mitrofanovite Pt3Te4, under 0.5 GPa by DFT-r2SCAN -> density of states within about 0.2 eV of the Fermi level 0.310 states/eV per atom
FeAg2ZnO4 (P2/m), spins parallel by DFT-HSE06 -> net moment 0.25 μB per atom
V2MoO6 (P-31m) by DFT-HSE06 -> computed band gap 0.00 eV
Ni4Pd3Pt (I4/mmm) by vdW-DF-cx -> net moment 0.53 μB per atom
Ga2CoFeRe2Mo2 (P-4m2) by PET-OMat-S (machine-learned potential) -> lowest optical phonon at the zone centre (negative if imaginary) 79.39 cm⁻¹
TaMoW2 (Fm-3m) by DFT-PBEsol -> density of states within about 0.2 eV of the Fermi level 0.407 states/eV per atom, shear modulus (Hill average) 125.6 GPa, Young's modulus (Hill average) 328.7 GPa, elastic constant C11 483.1 GPa, elastic constant C12 187.6 GPa, elastic constant C44 112.7 GPa
RhCoCl6 (R-3) by rMS-RPBEl -> net moment 0.49 μB per atom
FeCuSi (Cmcm) by PBEsol+DMFT -> largest lasting moment of a d shell in the paramagnet 0.821 μB, largest instantaneous moment of a d shell 1.875 μB, mass enhancement of the quasiparticles 2.139